Computed values

crystal; symmetry; system; functional; remark; result
titanium nitride; Fm3̄m; vacancy-assisted Mo migration, on Ti's site, paired with a vacancy of Ti; DFT-r2SCAN; -; "Bader charge on Mo at the saddle point 1.58 e; magnetic moment of Mo at the transition state 0.0 μB; transition-state relaxation volume 4.5 Å3; shortest Mo–N separation in the transition-state geometry 1.89 Å"
uncovered (110) face of molybdenum; -; "surface Mo atom (bonded to 10 Mo, and to N of the adsorbate; 0.1 Å above the adsorbate-free surface's top heavy atom) beside intact adsorbed HNMe2, coverage 0.89 per nm²"; r²SCAN on r²SCAN+rVV10 geometries; -; "Bader charge on Mo in the ground state 0.20 e; Q_Bader of Mo (final state, incl. core-hole charge) -0.24 e"
Mo atom inserted into amorphous SiO₂; -; charge 0, mean over cells; DFT-r2SCAN; "a learned potential made the glass; an electronic state is unsure; charge or spin leaves the guest in some cells"; "Bader charge of molybdenum (Mo) at the saddle point of the diffusion hop 0.53 e; total magnetic moment at the transition state of migration 5 μB; Mo nearest-neighbor distance at the top of the migration barrier 2.29 Å; E_strain(TS) of the amorphous host, migration 0.99 eV"
one excess Mo atom in amorphous carbon hydrogenated to 36 at.% H; -; charge 0, mean over cells; DFT-r2SCAN; "the glass is a bond-switching model; an electronic state is unsure"; "Bader charge of molybdenum (Mo) at the saddle point of the diffusion hop 1.25 e; total magnetic moment at the transition state of migration 1 μB; Mo nearest-neighbor distance at the top of the migration barrier 1.77 Å; E_strain(TS) of the amorphous host, migration 5.25 eV"
uncovered (111) face of copper; -; "Mo atom (in Cl2Mo; bonded to 2 Cl, and to 4 Cu of the surface) of the adsorbed product of the step MoCl3* → MoCl2* + Cl* (earlier: MoCl5 dissociates at its bond to Cl, then the fragment gives Cl to the face), coverage 1.14 per nm²"; r²SCAN on r²SCAN+rVV10 geometries; the product may have lower forms; "Bader charge on Mo in the ground state 0.98 e; Q_Bader of Mo (final state, incl. core-hole charge) 0.77 e; on-site spin magnetic moment μs of Mo (ground state, no core hole) 2.70 μB; local spin magnetic moment on Mo in the core-hole state 2.91 μB; extra electrons in the adsorbate's Bader volumes with the core hole relative to the ground state (overestimate of charge transfer) 1.12"
molybdenite (molybdenum disulfide); P6₃/mmc; (N_S + N_S) complex, 2H polytype, at the measured lattice, charge 0; DFT-r2SCAN; -; "Mo Bader charge (mean of 3 atoms, 1.9 Å from defect centre) 1.48 e; S Bader charge (mean of 11 atoms, 3.5 Å from defect centre) -0.64 e; Mo Bader charge (mean of 5 atoms, 4.8 Å from defect centre) 1.25 e; Bader charge of one S atom 5.9 Å from the defect center -0.63 e"
Nb; Im-3m; Mo on Nb's site at the coherent twin boundary on (112), after sliding sideways from the ideal structure; DFT-r2SCAN; -; "Bader charge of Mo at the site nearest the fault plane -0.72 e; d_min(Mo–X) at the site nearest the fault plane, X = any neighboring atom 2.771 Å; Q_Bader(Mo), far from the fault -0.75 e; nearest-neighbor distance of Mo far from the fault 2.81 Å; defect relaxation volume away from the fault, in the bulk-like region -2.8 Å3"
ditungsten carbide; P3̄1m; vacancy-assisted Mo migration, on W's site, paired with a vacancy of W; DFT-r2SCAN; -; "Bader charge on Mo in the most stable configuration 0.82 e; magnetic moment of Mo in the lowest-energy state 0.0 μB; ΔV_rel (ground state) -4.1 Å3; nearest molybdenum-carbon separation in the lowest-energy state 2.10 Å"
uncovered (110) face of tungsten; -; "Mo atom (in F5Mo; bonded to 5 F, and to 2 W of the surface) of the adsorbed product of the step MoF6 → MoF5* + F*, coverage 0.88 per nm²"; r²SCAN on r²SCAN+rVV10 geometries; the product may have lower forms; "Bader charge on Mo in the ground state 1.75 e; Q_Bader of Mo (final state, incl. core-hole charge) 1.33 e; on-site spin magnetic moment μs of Mo (ground state, no core hole) 1.04 μB; local spin magnetic moment on Mo in the core-hole state -0.01 μB; extra electrons in the adsorbate's Bader volumes with the core hole relative to the ground state (overestimate of charge transfer) 1.29"
Mo atom inserted into amorphous Si₄O₅N₂; -; charge 0, mean over cells; DFT-r2SCAN; a learned potential made the glass; "Mo Bader charge, initial configuration of migration 0.89 e; N↑ − N↓ in the initial state of migration 4 μB; first-neighbor distance of Mo at the starting point of the migration path 2.09 Å; deformation energy of the glass, initial site of the hop 3.29 eV"
lone Mo atom on a substrate-free pristine 1H-WS₂ single layer; -; where it lands; r²SCAN+rVV10; -; "QB(Mo) 0.48 e; Hirshfeld moment on Mo 4.81 μB; net spin moment 6 μB; d_min(Mo–S) 2.65 Å"
one Mo atom on free-standing monolayer 1H-MoTe2 with O in place of one Te of the upper face; -; where it lands from below; r²SCAN+rVV10; -; "QB(Mo) 0.33 e; Hirshfeld moment on Mo 4.81 μB; net spin moment 6 μB; d_min(Mo–Te) 2.94 Å"